First-principles data

When WTiS₂Se₂ (space group P6̄m2) ((0001) in-plane biaxial strain of +2.4%) is calculated with LDA (remark: doubtful: the average over energy may be far from the value at the Fermi level itself, and can even change the other way), the density of states within about 0.2 eV of the Fermi level is 0.468 states/eV per atom. We ran AM05+SOC on the Hf-Pt-Ni-Al compound Hf₃Pt₂NiAl₃ (space group P6̄2m) ([0001] axis strained by +2.4%, remaining dimensions unchanged) and found that its density of states within about 0.2 eV of the Fermi level is 0.369 states/eV per atom.